DFT results

isolated Pd adatom at the A step of stepped Re(0001) (square microfacet); r2SCAN+rVV10; shortest distance to an Re atom at the bottom of the step: 2.65 Å; Bader net atomic charge at the bottom of the step: -0.36 e; absolute Hirshfeld spin magnetic moment at the base of the step: 0.00 μ_B